Crystal; Space group; Case; Theory; Remark; Result
trigonal BaRhBiO₆ (barium rhodium bismuth oxide); P312, No. 149; neutral interstitial barium (Baᵢ), 27-site supercell, all Δμ = 0 relative to the elemental phases; MACE-MPA-0 (machine-learned potential); -; defect formation enthalpy ΔHf -4.34 eV
rhombohedral InGa₂AlO₆ (indium gallium aluminum oxide); R3̄, No. 148; -; GGA-PBEsol; -; mean atomic volume 10.5 Å³/atom
rhombohedral intermetallic Co₂PtNi₂; R3̄m, No. 166; (101̄1) face, 8.9 Å thick film; r2SCAN+rVV10; doubtful: it includes the strain energy of another functional's geometry; surface energy σ 2.42 J m⁻²
trigonal La₃N₂S; P3̄m1, No. 164; -; r²SCAN; -; "unit-cell parameter a 3.832 Å; cell parameter along the c axis 9.791 Å; crystal density 6.358 g/cm³; mean nearest-neighbour distance 2.666 Å; shortest interatomic contact 2.575 Å"
monoclinic TiSnPt₂Se₈ (titanium tin platinum selenide); Cm, No. 8; -; r2SCAN+D3(BJ); -; formation energy per atom -0.63 eV atom⁻¹
tetragonal intermetallic Pt₄Ni; I4/m, No. 87; -; r²SCAN; -; "unit-cell parameter a 6.120 Å; cell parameter along the c axis 3.884 Å; crystal density 19.16 g/cm³; mean nearest-neighbour distance 2.708 Å; shortest interatomic contact 2.704 Å"
rhombohedral V₂Ta₃Nb₂C₇ (vanadium tantalum niobium carbide); R3m, No. 160; substitutional oxygen impurity at the carbon site (O_C) (site 3 of 7), doped with 14.3% oxygen; r²SCAN; -; density of states within about 0.4 eV of the Fermi energy 0.459 states/eV per atom
YNi3Si2; P63/mmc; neutral Si vacancy, 36-atom cell; r²SCAN; -; density of states within about 0.4 eV of the Fermi energy 0.583 states/eV per atom
tetragonal Ga₅As₂Sb₃; I4̄m2, No. 119; (100) face, 4.2 Å thick film; r2SCAN+rVV10; -; ionization energy 4.90 eV
monoclinic Hf₂VSnS₈ (hafnium vanadium tin sulfide); P2/m, No. 10; -; r2SCANh; doubtful; "calculated largest spacing between adjacent energy levels near the Fermi level 0.715 eV; calculated energy gap between occupied and unoccupied states 0.715 eV"
monoclinic Al₃GaGe₂O₁₀; Cm, No. 8; -; r²SCAN; doubtful; direction-averaged hole mass mh (harmonic mean) 2.898 m_0
cubic intermetallic MnRuNiAl; F4̄3m, No. 216; (110) face, 6.2 Å thick film; r²SCAN; -; "density of states within about 0.2 eV of the Fermi energy 0.565 states/eV per atom; spin polarization near the Fermi level 20.72 %; maximum local spin moment 3.996 Bohr magnetons"
tetragonal Li₂BrI; I4̄2d, No. 122; (110) face, 8.6 Å thick film; HSE; -; electron affinity (EA) 1.80 eV
rhombohedral Al₆BP₇; R3m, No. 160; neutral phosphorus monovacancy (VP) (site 4 of 7), 56 atoms per supercell; GGA-PBEsol; doubtful: the moment doesn't fit the electron count, so bands are partly filled on this k-mesh; "net spin magnetization integrated over the cell 0.778 Bohr magnetons; maximum local spin moment 0.062 Bohr magnetons"
AmO2; Fm-3m; N substituting for O, 1 in 16; MS-PBEl; -; "net spin magnetization integrated over the cell 39 Bohr magnetons; maximum local spin moment 5.263 Bohr magnetons"
MgTiIrAl; F-43m; (110) surface, 17.5 Å film; GGA-PBEsol; -; work function Φ 4.13 eV
tetragonal ZrMoO₄ (zirconium molybdenum oxide); I4₁/amd, No. 141; -; PBEsol+SOC; -; conduction-band effective mass 0.82 m_0
monoclinic intermetallic Sc₄CuAu₃Ga₄; Pm, No. 6; -; PET-MAD-S 1.6 (machine-learned potential); -; formation energy per atom -0.74 eV atom⁻¹
monoclinic Cd₈MgSnS₂Te₄Se₄; P2/m, No. 10; -; GGA-PBEsol; doubtful: the cell and its end members may not have kept one structure; energy relative to the composition-weighted average of Cd₄SnSTe₂Se₂ and Cd₄MgSTe₂Se₂ in their C2/m forms -3.484 meV per atom
rhombohedral intermetallic Pd₇Ag₆; R3̄m, No. 166; (101̄1) face, 13.3 Å thick film; HSE12s; -; calculated E_gap 0.00 eV
trigonal Co₂AlSi₂ (cobalt aluminum silicide); P3̄m1, No. 164; -; r²SCAN; -; density of states within about 0.2 eV of the Fermi energy 0.284 states/eV per atom
tetragonal intermetallic HfTiZr₄Ga₄; P4/m, No. 83; -; PET-OMat-S (machine-learned potential); -; formation energy per atom -0.51 eV atom⁻¹
Rb2KNbO4; I-42m; Ba substituting for K, 1 in 4; sX-LDA; -; "calculated largest spacing between adjacent energy levels near the Fermi level 3.928 eV; calculated energy gap between occupied and unoccupied states 0.000 eV"
Mg3LaAl8; P3; neutral Mg-on-Al antisite (site 1 of 4), 36-atom cell; LDA+SOC; -; density of states within about 0.4 eV of the Fermi energy 0.440 states/eV per atom